TaMoO₄ [P-6m2], gallium substituting for molybdenum, substitution level 1/4 by r²SCAN+rVV10 (remark: doubtful) -> D(E) averaged from about 0.4 eV below to about 0.4 eV above E_F 0.474 states/eV per atom
Si4GeC3 [P-43m] by LDA (remark: doubtful) -> D(E) averaged from about 0.4 eV below to about 0.4 eV above E_F 0.121 states/eV per atom